Simulation summary

With r2SCAN with semicore states, we obtain for a Zn atom (bonded to 4 O at 1.97 to 1.99 Å) in amorphous InGaZnO<sub>4</sub> quenched at 3 K/ps (defect-free, quenched sample 8) (remark: such values missed their lab check; a learned potential made the glass) a C_Q(⁶⁷Zn) of -16.9 MHz.